Computed values

DFT (r2SCAN) gives SnPtNd (No. 189) a ρλ figure of merit along the worst transport axis of 54.7 ×10⁻¹⁶ Ω m².